[r²SCAN molecular dynamics] BN (F-43m), recoiling B atom, bonded to 4 N, 184-atom cell at 0 K, kicked along [-1 1 0.2], 43° from pointing at a bonded neighbour, on a line that passes 0.3 Å from the B atom 2.5 Å ahead, one trajectory after a recoil of 117 eV: kinetic energy of the primary knock-on atom at 23.14 fs = 0.26 eV, kinetic energy of the primary knock-on atom at 33.89 fs = 0.40 eV, kinetic energy of the primary knock-on atom at 51.09 fs = 3.85 eV, kinetic energy of the primary knock-on atom at 77.07 fs = 1.91 eV, kinetic energy of the primary knock-on atom at 114.93 fs = 0.98 eV, kinetic energy of the primary knock-on atom at 171.02 fs = 0.56 eV
[r²SCAN molecular dynamics] N2OSi2, N PKA, sinoite-type, a > b > c, coordinated by 3 Si, 200-atom cell, T = 0 K, initial velocity ~3° from directly away from one bonded atom, 60° from a bond vector toward a neighbor, 14° to c, aimed to miss the N atom 2.5 Å ahead by 1.1 Å, one run at a recoil energy of 15.7 eV: kinetic energy of the primary knock-on atom at 26.46 fs = 1.60 eV, kinetic energy of the primary knock-on atom at 41.08 fs = 0.40 eV, kinetic energy of the primary knock-on atom at 60.53 fs = 0.59 eV, kinetic energy of the primary knock-on atom at 88.12 fs = 0.06 eV, kinetic energy of the primary knock-on atom at 130.22 fs = 0.10 eV, kinetic energy of the primary knock-on atom at 196.89 fs = 0.07 eV
[r²SCAN molecular dynamics] O2Si, Si PKA, α-quartz form, 0 K, 180-atom system, one knock-on event transferring 35.7 eV in the [-0.06 -0.94 1 0.29] direction to an atom with 4 bonded O neighbours, aimed 48° away from one, initial line of flight missing the O site 1.1 Å ahead by 1.2 Å: kinetic energy of the primary knock-on atom at 412.98 fs = 0.11 eV
[r²SCAN molecular dynamics] S2W, S PKA, 2H structure, 3-fold W coordination, 150 atoms per simulation cell, 0 K, r2SCAN+rVV10 lattice, initial velocity ≈3° from [000-1] and 128° from one of the atom's outgoing bond vectors, along a line missing the W 4.7 Å ahead by 0.2 Å, single 9.09 eV recoil event: kinetic energy of the primary knock-on atom at 445.59 fs = 0.67 eV, kinetic energy of the primary knock-on atom at 663.22 fs = 0.23 eV